Compound  Space group  Functional  Shear modulus [GPa]  E-modulus [GPa]
LaNiZn  P-62m, no. 189  r²SCAN+rVV10  26  69
CaRu2O6  P-31m  DFT-r2SCAN  49  129